CuC12As4N12F31 (space group P1) | HSE06+D3 | calculated minimum vertical gap between the valence and conduction bands: 3.41 eV | calculated E_gap with SO coupling: 3.40 eV | calculated density: 2.44 g/cm^3 | energy above the lowest-energy combination of other phases: 153 meV per atom
AlZr3Ge2Te3 (space group Pmmn) | r2SCAN+rVV10 | calculated density: 7.06 g/cm^3 | energy above the lowest-energy combination of other phases: 19 meV per atom | E_coh per atom: 5.02 eV atom⁻¹ | DOS at the Fermi level: 0.28 per eV per atom
W2Te3Se (space group Cmce) | r2SCAN+rVV10 | G-modulus: 32 GPa | E-modulus: 77 GPa
BeZnAsI (space group P2_1/m) | r2SCAN+rVV10 | calculated density: 4.92 g/cm^3 | energy above the lowest-energy combination of other phases: 42 meV per atom | E_coh per atom: 2.86 eV atom⁻¹
Ba2Sc8Mg7Zr16C19 (space group P3m1) | r²SCAN | calculated density: 4.31 g/cm^3 | energy above the lowest-energy combination of other phases: 35 meV per atom | E_coh per atom: 6.17 eV atom⁻¹ | DOS at the Fermi level: 0.36 per eV per atom
In2SnS4(001) (space group Pnma) | r2SCAN+rVV10 | valence band maximum below the vacuum level: 5.76 eV
ScAs (space group P63/mmc) | GGA-PBEsol | ΔE_f: -1.38 eV atom⁻¹; vs experiment: ScAs (NaCl type, Fm-3m): formation enthalpy = -272.7 kJ/mol, or -1.413 eV/atom (298 K)
GdInTeO6 (space group P321) | BEEF-vdW (remark: the magnetic order is undecided) | net magnetic moment μ: 0.26 μ_B/atom
LaOs2B2 (space group P6_222) | r2SCAN+rVV10 | ΔE_f: -0.41 eV atom⁻¹
ordered VSe0.75S0.25 (space group P-6m2) | r²SCAN | calculated density: 5.52 g/cm^3 | energy above the lowest-energy combination of other phases: 14 meV per atom | E_coh per atom: 4.76 eV atom⁻¹
Sc2Ta3Hg2C4(0001) (space group P-3m1) | the study of adsorption in HSE06 (starting from r2SCAN's structures) | O adsorption energy (HSE06): 1.82 eV
Sr3NiCu2 (space group Cmcm) | r²SCAN | G-modulus: 11 GPa | E-modulus: 28 GPa